First-principles data

CrU2Se6 [P21/c]
functional: r2SCAN
Cr 3d partial density of states at the Fermi level per eV per Cr atom: 0.17
U 6d partial density of states at the Fermi level per eV per U atom: 0.060
U 5f partial density of states at the Fermi level per eV per U atom: 1.04
Se 4p partial density of states at the Fermi level per eV per Se atom: 0.22

Ba3Sc2NbO9 [P-3m1, #164]
functional: r2SCAN
Ba 5d partial density of states at the Fermi level per eV per Ba atom: 0.032
Sc 3d partial density of states at the Fermi level per eV per Sc atom: 0.013
Nb 4d partial density of states at the Fermi level per eV per Nb atom: 0.006
O 2p partial density of states at the Fermi level per eV per O atom: 0.47